Simulation summary

gas-phase protonolysis Mo(N(CH₃)₂)4 + HI → Mo(N(CH₃)₂)3I + HN(CH₃)₂ by PBE0-D3(BJ)//ωB97X-D3(BJ) (remark: the same calculation in ωB97M-V missed its lab check on transition metals' reaction enthalpies) => reaction enthalpy at 298 K -76.5 kJ/mol